## tetragonal Li$_{4}$Ta$_{4}$Co$_{4}$NiGe$_{5}$ (space group I$\bar{4}$, tetragonal)
r2SCAN results
cell volume per atom: 13.5 A^3/atom